Calculations on the (110) facet of Hf3RhCo2 in #123 (8.9-Å-thick slab) with GGA-PBEsol yield a mean density of states in a window of roughly ±0.2 eV centred on EF of 0.713 states/eV per atom, a spin polarization near the Fermi level of -1.00 % and a largest single-site spin moment (m_max) of 0.185 Bohr magnetons. With GGA-PBEsol, we obtain for the (110) facet of AgSn in #87 (7.5-Å-thick slab) a mean density of states in a window of roughly ±0.2 eV centred on EF of 0.408 states/eV per atom. With r²SCAN, we obtain for WCrFeAl in #216 a mean density of states in a window of roughly ±0.2 eV centred on EF of 0.704 states/eV per atom, a mean Fermi velocity ⟨vF⟩ of 2.157 10⁵ m/s, a spin polarization near the Fermi level of -97.13 %, a C44 of 152.3 GPa and a largest single-site spin moment (m_max) of 0.985 Bohr magnetons. Calculations on CaZnAl in #44 with EV93 yield a mean density of states in a window of roughly ±0.2 eV centred on EF of 0.422 states/eV per atom. Calculations on the (100) surface of CaPtGeSi2 in I4mm (10.7 Å film) with LDA yield a mean density of states in a window of roughly ±0.2 eV centred on EF of 0.355 states/eV per atom. With r²SCAN, we obtain for the (110) surface of Ba4SrZn5 in P4/mmm (11.2 Å film) a mean density of states in a window of roughly ±0.2 eV centred on EF of 0.933 states/eV per atom. Calculations on the (100) facet of SrScAs in #129 (14.9-Å-thick slab) with MS-B86bl yield a mean density of states in a window of roughly ±0.2 eV centred on EF of 0.800 states/eV per atom. Calculations on the (110) surface of CaLa2Zn in P4mm (12.9 Å film) with rev-vdW-DF2 yield a mean density of states in a window of roughly ±0.2 eV centred on EF of 1.138 states/eV per atom. Calculations on the (11-20) facet of Ni3AuInBi in #156 (4.4-Å-thick slab) with AM05 yield a mean density of states in a window of roughly ±0.2 eV centred on EF of 0.920 states/eV per atom. With r²SCAN, we obtain for the (001) facet of HfTa5Mo6 in #71 (6.8-Å-thick slab) a mean density of states in a window of roughly ±0.2 eV centred on EF of 0.991 states/eV per atom. Calculations on the (010) facet of BaSbAs in #11 (10.7-Å-thick slab) with GGA-PBEsol (remark: doubtful) yield a mean density of states in a window of roughly ±0.2 eV centred on EF of 0.512 states/eV per atom. With r²SCAN, we obtain for a (110) slab of Y2CuGa (approx. thickness 7 Å, Al instead of the outermost Ga) a mean density of states in a window of roughly ±0.2 eV centred on EF of 0.603 states/eV per atom. With HSE, we obtain for HfZr4CN4 in Imm2 a mean density of states in a window of roughly ±0.2 eV centred on EF of 0.274 states/eV per atom. With HISS, we obtain for a two-dimensional structure of TaSn3S4Se4 in #6 (2L) (remark: doubtful) a mean density of states in a window of roughly ±0.2 eV centred on EF of 0.177 states/eV per atom. Calculations on the (110) facet of RhSn4 in #142 (6.6-Å-thick slab) with r²SCAN yield a mean density of states in a window of roughly ±0.2 eV centred on EF of 0.542 states/eV per atom. With HSE, we obtain for the (100) facet of Pt2GeSn in #59 (6.0-Å-thick slab) a mean density of states in a window of roughly ±0.2 eV centred on EF of 0.291 states/eV per atom. Calculations on the (10-10) surface of Nb2RuAl3 in P63/mmc (8.9 Å film) with r²SCAN yield a mean density of states in a window of roughly ±0.2 eV centred on EF of 0.584 states/eV per atom. With BLYP, we obtain for the (100) facet of LaIr2Ga2 in #129 (8.5-Å-thick slab) a mean density of states in a window of roughly ±0.2 eV centred on EF of 0.505 states/eV per atom. With GGA-PBEsol, we obtain for a (001) film of Ag4Cu5 (about 12 Å thick ({531} on the underlying cubic axes)) a mean density of states in a window of roughly ±0.2 eV centred on EF of 0.299 states/eV per atom. With vdW-DF-cx, we obtain for the (100) facet of LaRhNiSi2 in #129 (8.2-Å-thick slab) a mean density of states in a window of roughly ±0.2 eV centred on EF of 0.700 states/eV per atom. With LDA, we obtain for the (110) surface of Ti2InGa in P4/mmm (6.1 Å film) a mean density of states in a window of roughly ±0.2 eV centred on EF of 1.349 states/eV per atom. Calculations on a two-dimensional structure of VTeSe4 in #12 (3L) with rVV10 yield a mean density of states in a window of roughly ±0.2 eV centred on EF of 0.370 states/eV per atom, a spin polarization near the Fermi level of 72.53 % and a largest single-site spin moment (m_max) of 1.321 Bohr magnetons. With r²SCAN, we obtain for VRu4Ge3 in #139 a mean density of states in a window of roughly ±0.2 eV centred on EF of 0.300 states/eV per atom and a largest single-site spin moment (m_max) of 1.008 Bohr magnetons. With r2SCAN+D4, we obtain for the (100) facet of RbCuFCl2 in #140 (14.6-Å-thick slab) (remark: doubtful: the k-mesh, or the interpolation on it, may be too coarse) a mean density of states in a window of roughly ±0.2 eV centred on EF of 0.223 states/eV per atom. Calculations on SrLaO4 in #8 with BLYP yield a mean density of states in a window of roughly ±0.2 eV centred on EF of 1.191 states/eV per atom. With GGA-PBEsol, we obtain for a (110) slab of NiCu4 (slab thickness ca. 8 Å, Miller indices {210} in the underlying cubic lattice, Co substitution at the outermost Cu positions) a mean density of states in a window of roughly ±0.2 eV centred on EF of 1.216 states/eV per atom, a spin polarization near the Fermi level of -68.79 % and a largest single-site spin moment (m_max) of 1.925 Bohr magnetons. Calculations on the (100) surface of Ta5WC6 in C2/m (14.1 Å film) with GGA-PBEsol yield a mean density of states in a window of roughly ±0.2 eV centred on EF of 0.343 states/eV per atom. With v2-sregTM, we obtain for the (101) surface of PtIn4 in P4/nbm (8.5 Å film) a mean density of states in a window of roughly ±0.2 eV centred on EF of 0.502 states/eV per atom. Calculations on the (110) facet of WPd2Ag in #123 (7.9-Å-thick slab) with GGA-PBEsol yield a mean density of states in a window of roughly ±0.2 eV centred on EF of 0.588 states/eV per atom. With HSE, we obtain for a (010) slab of Y3Au2Zn3 (~10 Å thick, indexed on the ordered crystal's axes) a mean density of states in a window of roughly ±0.2 eV centred on EF of 0.575 states/eV per atom. With GGA-PBEsol, we obtain for the (100) facet of Ru4Ni3 in #12 (8.5-Å-thick slab) a mean density of states in a window of roughly ±0.2 eV centred on EF of 1.427 states/eV per atom. Calculations on a (001) film of CaPd2Sn (about 11 Å thick (on the ordered crystal's own axes), with Cd for the outermost Ca) with r²SCAN yield a mean density of states in a window of roughly ±0.2 eV centred on EF of 0.469 states/eV per atom.